First-principles data

| Compound | Functional | Remark | Harmonic free energy of adsorption at 10 Pa (200 °C) [eV] | Harmonic free energy of adsorption at 10 Pa (300 °C) [eV] | Harmonic free energy of adsorption at 10 Pa (400 °C) [eV] |
|---|---|---|---|---|---|
| adsorbed CH3C(CH3)NH on Mo(321) | rev-vdW-DF2 | this method missed its lab check on binding energies | -1.03 | -0.75 | -0.48 |